* PdSe6Cl2 [P21/c, no. 14]: PBE0-1/3 calculated maximum gap around the Fermi energy 3.155 eV, calculated occupied-unoccupied gap 3.155 eV
* BeZnSe2 [P-4m2, no. 115], neutral interstitial Be (Be_i), 32-atom simulation cell: BLYP calculated maximum gap around the Fermi energy 1.093 eV, calculated occupied-unoccupied gap 0.732 eV